ZnNb3 in No. 223, neutral missing zinc atom (v_Zn), 32 atoms/cell
functional: PBEsol
density of states within about 0.4 eV of the Fermi energy: 1.251 states/eV per atom

GaCuMn in No. 194, iron at the copper position (Fe_Cu), substituted fraction x = 1/12
functional: PBEsol
density of states within about 0.4 eV of the Fermi energy: 0.597 states/eV per atom
degree of spin polarisation around EF: -29.56 %
largest atomic spin magnetic moment: 2.947 μB